DFT results

Ag2MgGeSeTe3 (Cm)
functional: r²SCAN
formation energy per atom: -0.4 eV atom⁻¹

MnCo2Al (Fm-3m)
functional: HISS
remark: doubtful
mean atomic volume: 14 Å³/atom